DFT results

At the r2SCAN+rVV10 shifted to the HSE06 gap level, Ba3OS2 (P-3m1) shows an onset of direct absorption at 1 per μm of 3.20 eV, a calculated onset above band gap of 0.13 eV, an onset of direct absorption at 10 per μm of 3.58 eV, a direct absorption at 589 nm of 0.00 per μm and an efficiency of an ideal solar cell 0.5 μm thick by direct absorption of 2.7 %.